Simulation summary

## Ca<sub>3</sub>Ga<sub>2</sub>O<sub>6</sub> in P2<sub>1</sub>, No. 4
hybrid DFT (HSE06) results
calculated least direct gap: 4.76 eV
density: 3.50 g/cm³
energy above competing phases: 90 meV/atom

## CdGa4As4S in R3m
DFT (r2SCAN) results
calculated least direct gap: 0.87 eV

## CdGaSbTe in R3m
hybrid DFT (HSE06) results
calculated least direct gap: 0.69 eV
calculated band gap with spin-orbit coupling: 0.42 eV

## LiSbO<sub>3</sub> in R-3, No. 148
hybrid DFT (HSE06) results
calculated least direct gap: 4.76 eV
calculated band gap with spin-orbit coupling: 4.59 eV